Computed values

- bare Mo(110) versus β-Si3N4(0001) with 6.0 OH and 6.0 NH per nm², initial uptake of bis(cyclopentadienyl)dihydridomolybdenum with no inhibitor, precursor at 10 Pa: transition-state theory on r2SCAN+rVV10 (no better than guessing on published processes) (remark: this method missed its lab check on sticking probabilities; first steps on ideal surfaces, not a film's selectivity; the slab has a lower form; this approach missed its lab check on selectivity; uptake on Mo(110) may be too high) log10 of the uptake rate on Mo(110) over that on hydroxylated Si3N4 (150 °C) 14.9, log10 of the uptake rate on Mo(110) over that on hydroxylated Si3N4 (250 °C) 12.9, log10 of the uptake rate on Mo(110) over that on hydroxylated Si3N4 (350 °C) 11.4